Computed values

Formula & Space group & Theory & Remark & Result \\
\hline
PdGeF6 & R-3, No. 148 & r2SCAN meta-GGA & - & elastic constant (C15) -15.9 GPa \\
RuCu2Zn8 & C2/m, No. 12 & r2SCAN meta-GGA & - & elastic constant (C44) 85.9 GPa; elastic constant (C55) 32.2 GPa; elastic constant (C66) 89.1 GPa; elastic constant (C15) -2.0 GPa; elastic constant (C25) 7.4 GPa; elastic constant (C35) 7.1 GPa \\
Sc2NiPdGa4 & Amm2, No. 38 & r2SCAN meta-GGA & - & elastic constant (C44) 43.9 GPa; elastic constant (C55) 76.4 GPa; elastic constant (C66) 97.0 GPa \\
La3Y2TaN6 & C2/m, No. 12 & r2SCAN meta-GGA & - & elastic constant (C46) 5.4 GPa \\
Gd3Co2Ge4 & C2/m, No. 12 & r2SCAN meta-GGA & - & elastic constant (C44) 51.9 GPa; elastic constant (C55) 49.3 GPa; elastic constant (C66) 77.1 GPa; elastic constant (C15) 11.5 GPa; elastic constant (C25) 6.7 GPa; elastic constant (C35) -14.7 GPa \\
Y4Mg & I4/mmm, No. 139 & r2SCAN meta-GGA & - & elastic constant (C11) 69.5 GPa; elastic constant (C12) 15.8 GPa; elastic constant (C13) 35.7 GPa; elastic constant (C33) 52.1 GPa; elastic constant (C44) 42.4 GPa; elastic constant (C66) 23.9 GPa \\
Y6PSe5 & C2/m, No. 12 & r2SCAN meta-GGA & - & elastic constant (C44) 63.5 GPa; elastic constant (C55) 63.5 GPa; elastic constant (C66) 45.3 GPa; elastic constant (C15) -24.6 GPa; elastic constant (C25) 24.5 GPa; elastic constant (C35) 0.1 GPa \\
Ge4SiSe6 & Cc & r²SCAN+rVV10 & elastically unstable & elastic constant (C46) 6.2 GPa \\
PuIr3B2 & P6/mmm, No. 191 & r2SCAN meta-GGA & - & elastic constant (C11) 436 GPa; elastic constant (C12) 164 GPa; elastic constant (C13) 165 GPa; elastic constant (C33) 501 GPa; elastic constant (C44) 150 GPa \\
Zr2Co3Zn & R-3m, No. 166 & r2SCAN meta-GGA & - & elastic constant (C11) 271 GPa; elastic constant (C12) 100 GPa; elastic constant (C13) 89.1 GPa; elastic constant (C33) 170 GPa; elastic constant (C44) 48.5 GPa; elastic constant (C14) 5.5 GPa \\
Y2Ir2Zn & C2/c & r2SCAN meta-GGA & - & elastic constant (C11) 177 GPa; elastic constant (C12) 79.3 GPa; elastic constant (C13) 95.7 GPa; elastic constant (C22) 176 GPa; elastic constant (C23) 84.7 GPa; elastic constant (C33) 162 GPa \\
NiSbS & Pmn21 & r2SCAN meta-GGA & - & elastic constant (C11) 147 GPa; elastic constant (C12) 65.7 GPa; elastic constant (C13) 58.5 GPa; elastic constant (C22) 159 GPa; elastic constant (C23) 60.6 GPa; elastic constant (C33) 170 GPa \\
InS & C2/m, No. 12 & r²SCAN+rVV10 & - & elastic constant (C44) 18.2 GPa; elastic constant (C55) 27.1 GPa; elastic constant (C66) 27.3 GPa; elastic constant (C15) -3.8 GPa; elastic constant (C25) -11.5 GPa; elastic constant (C35) 10.7 GPa \\
Rh2Pt2Cu & C2/m, No. 12 & r2SCAN meta-GGA & - & elastic constant (C44) 132 GPa; elastic constant (C55) 82.6 GPa; elastic constant (C66) 115 GPa; elastic constant (C15) 20.2 GPa; elastic constant (C25) 3.3 GPa; elastic constant (C35) -14.8 GPa \\
V2Pt9In & P4/mmm, No. 123 & r2SCAN meta-GGA & - & elastic constant (C11) 343 GPa; elastic constant (C12) 194 GPa; elastic constant (C13) 189 GPa; elastic constant (C33) 334 GPa; elastic constant (C44) 102 GPa; elastic constant (C66) 122 GPa \\
K3SiTe3 & C2/m, No. 12 & r²SCAN+rVV10 & - & elastic constant (C11) 35.2 GPa; elastic constant (C12) 8.4 GPa; elastic constant (C13) 12.3 GPa; elastic constant (C22) 27.5 GPa; elastic constant (C23) 11.4 GPa; elastic constant (C33) 34.7 GPa \\
NbRh2Cu & P4/mmm, No. 123 & r2SCAN meta-GGA & - & elastic constant (C11) 339 GPa; elastic constant (C12) 166 GPa; elastic constant (C13) 200 GPa; elastic constant (C33) 345 GPa; elastic constant (C44) 128 GPa; elastic constant (C66) 138 GPa \\
Er3Pt4 & R-3, No. 148 & r2SCAN meta-GGA & - & elastic constant (C15) -4.0 GPa \\
C8H7NO6 & P21/m & r²SCAN+rVV10 & - & elastic constant (C11) 91.5 GPa; elastic constant (C12) 1.5 GPa; elastic constant (C13) 42.7 GPa; elastic constant (C22) 24.5 GPa; elastic constant (C23) 6.7 GPa; elastic constant (C33) 60.3 GPa \\
Y4Te3 & I-43d, No. 220 & r²SCAN+rVV10 & - & elastic constant (C11) 157 GPa; elastic constant (C12) 32.2 GPa; elastic constant (C44) 26.3 GPa \\
La3NiIr2Sn3 & P-62m, No. 189 & r2SCAN meta-GGA & - & elastic constant (C11) 156 GPa; elastic constant (C12) 67.4 GPa; elastic constant (C13) 77.3 GPa; elastic constant (C33) 166 GPa; elastic constant (C44) 50.3 GPa \\
La2Au2As3 & C2/m, No. 12 & r2SCAN meta-GGA & - & elastic constant (C44) 47.0 GPa; elastic constant (C55) 43.1 GPa; elastic constant (C66) 25.8 GPa; elastic constant (C15) -9.5 GPa; elastic constant (C25) -3.9 GPa; elastic constant (C35) -20.0 GPa \\
C14H12CuN2O8S2 & P-1 & r²SCAN+rVV10 & - & elastic constant (C24) 0.8 GPa; elastic constant (C25) -2.9 GPa; elastic constant (C26) 3.5 GPa; elastic constant (C34) -0.8 GPa; elastic constant (C35) -7.2 GPa; elastic constant (C36) 1.2 GPa \\
ZrNbZn6 & P4/mmm, No. 123 & r2SCAN meta-GGA & - & elastic constant (C11) 171 GPa; elastic constant (C12) 96.8 GPa; elastic constant (C13) 91.2 GPa; elastic constant (C33) 177 GPa; elastic constant (C44) 85.2 GPa; elastic constant (C66) 85.1 GPa \\